Simulation summary

| Compound | Space group | Case | Method | Remark | Result |
|---|---|---|---|---|---|
| Ir | Fm-3m | substrate-free layer, 1.16 nm thick, parallel to the (100) plane, 6-atomic-layer slab, ordered N adsorption on the top side at a coverage of 6.7 × 10¹⁴ atoms/cm², conduction along [011] at 300 K | PBEsol on rescaled r2SCAN geometries | not checked against measurements | ballistic-limit G/W 19.4 G₀/nm; ballistic conductance normalised to cross-sectional area 1.31 ×10¹⁵ S/m²; (G_bal/A)/(G_bal/A)_bulk 0.640; CRTA conductivity divided by the bulk value at identical τ 0.421; ballistic conductance normalised by that of the bare film for the same transport direction 0.753 |
| isolated neutral O–Re diatomic system | - | lowest-lying state found, rV(r)/(Z_1Z_2) in atomic units | scalar-relativistic r2SCAN | not checked against measurements | screening function Φ(R = 0.2 Å) 0.217; screening function Φ(R = 0.25 Å) 0.166; screening function Φ(R = 0.3 Å) 0.129; screening function Φ(R = 0.35 Å) 0.101; screening function Φ(R = 0.4 Å) 0.0791; screening function Φ(R = 0.45 Å) 0.0632 |
| wurtzite ZnO | P63mc | F on O's site next to N on O's site, charge +1, spin 1/2, about Cs symmetry, nucleus: O with 4 Zn at 1.93 to 1.98 Å, 3.21 Å from the atom with the most spin, mean of 2 alike | PBEsol on HSE06 geometries | - | ¹⁷O hyperfine coupling (Axx + Ayy + Azz)/3 -0.94 MHz; anisotropic ¹⁷O hyperfine coupling constant b (A∥ = a + 2b) -2.65 MHz; e²qQ/h for ¹⁷O -0.56 MHz; net unpaired spin inside the atomic Voronoi polyhedron 0.015 electrons |
| CF2 adsorbed on the bare (0001) facet of Co | - | coverage 1.19 per nm², reacted: split into CF (on Co) and F (on Co), 1 C-F bond opened | r2SCAN+rVV10 | this method missed its lab check; other products may be lower | E_ads for reactive adsorption from the gas phase (negative if exothermic) -3.82 eV |